Computed values

Crystal  Symmetry  Case  Functional  Remark  Adsorption energy per O atom (against ½ O2, negative if bound, without zero-point energy) [eV]
molybdenum phosphide  No. 187  isolated 0.84 nm thick (10-10) slab, thickness: 6 atomic layers, termination: asymmetric (P on top), adsorbate: O (ordered, top side only), coverage: 9.7 atoms/nm²  PBEsol on rescaled r2SCAN geometries  not checked against measurements  -2.09
titanium nitride  No. 225  isolated 1.06 nm thick (100) slab, slab of 5 atomic layers, ordered O adlayer (5.6 atoms/nm²) on the top surface  DFT-r2SCAN  not checked against measurements; partly reconstructed from the ideal cut  -2.78
silver  No. 225  isolated 1.19 nm thick (111) slab, slab of 5 atomic layers, ordered O adlayer (6.9 atoms/nm²) on the top surface  RPBE on rescaled r2SCAN geometries  not checked against measurements  0.22